compound  space group  system  functional  result
Ga4BiAs3  P-43m  (110) surface plane, terminated by Ga over 2 As and, on the other side, terminated by Ga2BiAs over Ga  r2SCAN+rVV10  mean surface excess energy per unit area 0.68 J m-2; azimuthally averaged mean surface stress (tensile > 0) 0.6 N/m
La2Ir3Sb4  Pnma  (101) surface, ending in La over LaSb, half a plane of Ir and Sb and, on the other side, ending in half a plane of Ir over Sb, La, La, Ir, 2 Sb, Sb, 2 Ir, Sb, Sb, 2 Ir, Sb, 2 Sb, Ir, La, La, La, Sb, LaSb, 2 Ir and Sb  r2SCAN  mean surface excess energy per unit area 1.11 J m-2; azimuthally averaged mean surface stress (tensile > 0) 0.3 N/m
kagome FeSn  P6/mmm  (10-10) surface, ending in Sn over 2 Fe and, on the other side, ending in FeSn over Sn  r2SCAN  mean surface excess energy per unit area 1.09 J m-2; azimuthally averaged mean surface stress (tensile > 0) 0.8 N/m
MgGa2V3O8  C2/m  (001) surface, ending in Mg over Ga and, on the other side, ending in Ga over 4 O  r2SCAN  mean surface excess energy per unit area 1.51 J m-2; azimuthally averaged mean surface stress (tensile > 0) -0.4 N/m
PdAuF4  C2/c  (11-1) surface plane, terminated by F over F and PdF and, on the other side, terminated by F over Au  r2SCAN  mean surface excess energy per unit area 0.22 J m-2; azimuthally averaged mean surface stress (tensile > 0) 0.2 N/m
La5Ir4Sn10  P4/mbm  (210) surface plane, terminated by Sn (out of LaSn2) over LaIrSn (out of LaIr2Sn2), LaSn, LaSn (out of LaSn2) and Sn and, on the other side, terminated by Sn (out of LaSn2) over IrSn (out of LaIr2Sn2), LaSn, LaSn (out of LaSn2) and Sn  r2SCAN  mean surface excess energy per unit area 1.17 J m-2; azimuthally averaged mean surface stress (tensile > 0) 1.3 N/m
PrCoSb2  P4/nmm  (001) surface plane, terminated by 2 Sb over Pr and, on the other side, terminated by Pr over Sb  r2SCAN  mean surface excess energy per unit area 0.86 J m-2; azimuthally averaged mean surface stress (tensile > 0) 0.2 N/m
Ba2Cu2CoO2S2  I4/mmm  (101) surface plane, terminated by S over Cu and, on the other side, terminated by CoO over S  r2SCAN  mean surface excess energy per unit area 0.75 J m-2; empty surface state depth below EC 0.36 eV; azimuthally averaged mean surface stress (tensile > 0) 1.1 N/m
double perovskite Sr2NdSbO6  -  (001) surface plane, terminated by 2 O over NdSb and, on the other side, terminated by O over 2 Sr  r2SCAN  mean surface excess energy per unit area 1.13 J m-2; position of filled surface states above the valence band edge 0.46 eV; empty surface state depth below EC 1.03 eV; azimuthally averaged mean surface stress (tensile > 0) 0.9 N/m
Au2HfAl  Fm-3m  (100) surface plane, terminated by 2 Au over HfAl and, on the other side, terminated by HfAl over 2 Au  r2SCAN  mean surface excess energy per unit area 1.70 J m-2; azimuthally averaged mean surface stress (tensile > 0) 1.9 N/m
RuSi2  Cmce  (001) surface plane, terminated by 2 Si over 2 Ru and, on the other side, terminated by Ru over 2 Si  r2SCAN  mean surface excess energy per unit area 2.01 J m-2; azimuthally averaged mean surface stress (tensile > 0) 1.2 N/m
SrB4O7  Pmn21  (100) surface, ending in B over 2 O and, on the other side, ending in SrO over B  r2SCAN  mean surface excess energy per unit area 1.31 J m-2; position of filled surface states above the valence band edge 0.49 eV; azimuthally averaged mean surface stress (tensile > 0) 0.5 N/m
Sc2Mg2AgAu2Zn  P-4m2  (001) surface plane, terminated by ScMg over AuZn and, on the other side, terminated by AgAu over ScMg  r2SCAN  mean surface excess energy per unit area 1.37 J m-2; azimuthally averaged mean surface stress (tensile > 0) 1.4 N/m
TaWIr6  P-6m2  (10-11) surface plane, terminated by 2 Ir over WIr and, on the other side, terminated by 2 Ir over TaIr  r2SCAN  mean surface excess energy per unit area 3.48 J m-2; azimuthally averaged mean surface stress (tensile > 0) 4.2 N/m
Ba3Sc2O7  I4/mmm  (103) surface plane, terminated by O over Ba and ScO and, on the other side, terminated by O over ScO  r2SCAN  mean surface excess energy per unit area 0.94 J m-2; azimuthally averaged mean surface stress (tensile > 0) 0.0 N/m
B2 TiCo  Pm-3m  (111) surface, ending in Ti over Co and, on the other side, ending in Co over Ti  r2SCAN  mean surface excess energy per unit area 2.71 J m-2; azimuthally averaged mean surface stress (tensile > 0) 2.1 N/m
Hf3Mn2Ga6  Pmmn  (010) surface plane, terminated by Ga over Hf and, on the other side, terminated by HfGa4 over Ga  r2SCAN  mean surface excess energy per unit area 1.65 J m-2; azimuthally averaged mean surface stress (tensile > 0) 2.2 N/m
CoBe5  F-43m  (100) surface plane, terminated by a half-occupied layer of Be over 2 Be  r2SCAN  mean surface excess energy per unit area 2.62 J m-2; azimuthally averaged mean surface stress (tensile > 0) -0.7 N/m
calcium ferrate(IV)  P21/c  (001) surface plane, terminated by a half-occupied layer of O over CaO and, on the other side, terminated by a half-occupied layer of O over Fe  r2SCAN  mean surface excess energy per unit area 1.42 J m-2; azimuthally averaged mean surface stress (tensile > 0) 0.4 N/m
ZrZn  Pm-3m  (100) surface plane, terminated by Zr over Zn and, on the other side, terminated by Zn over Zr  r2SCAN  mean surface excess energy per unit area 2.04 J m-2; azimuthally averaged mean surface stress (tensile > 0) 2.8 N/m
Ba4RhO6  R-3c  (10-11) surface plane, terminated by O over 2 Ba and, on the other side, terminated by Ba over 2 O  r2SCAN  mean surface excess energy per unit area 0.90 J m-2; azimuthally averaged mean surface stress (tensile > 0) 0.5 N/m
WFe2 Laves phase  -  (0001) surface plane, terminated by W over Fe and, on the other side, terminated by 3 Fe over W  r2SCAN  mean surface excess energy per unit area 2.96 J m-2; azimuthally averaged mean surface stress (tensile > 0) 2.7 N/m
CaZn3(CO3)4  R32  (11-23) surface plane, terminated by a half-occupied layer of O over C (out of ZnC2), Ca, a half-occupied layer of O, O, O, a half-occupied layer of Zn, C, 2 O, 2 O (out of 3 O) and ZnC2 and, on the other side, terminated by O (out of 3 O) over a half-occupied layer of Zn, C, 2 O, a half-occupied layer of O, O, ZnC (out of ZnC2), 3 O, a half-occupied layer of O and C  r2SCAN  mean surface excess energy per unit area 0.60 J m-2; position of filled surface states above the valence band edge 0.32 eV; empty surface state depth below EC 0.24 eV; azimuthally averaged mean surface stress (tensile > 0) 1.0 N/m
Sr2AgZn7  P-4m2  (100) surface plane, terminated by SrAgZn3 over SrZn4 and, on the other side, terminated by SrZn4 over SrAgZn3  r2SCAN  mean surface excess energy per unit area 0.88 J m-2; azimuthally averaged mean surface stress (tensile > 0) 0.3 N/m